Calculated properties

amorphous-phase InGaZnO4, Zn atom (bonded to 4 O; 3.91 Å from the defect) at an O vacancy holding one H (charge +1; as H on metal; the missing O was bonded to 1 In and 3 Ga; nearest metals Ga at 2.0 Å, Ga at 2.3 Å, Ga at 2.4 Å, In at 2.5 Å and Ga at 3.7 Å) by DFT-r2SCAN (remark: such values missed their lab check; a learned potential made the glass) => ⁶⁷Zn NQCC (C_Q) 46.3 MHz, electric field gradient asymmetry parameter 0.33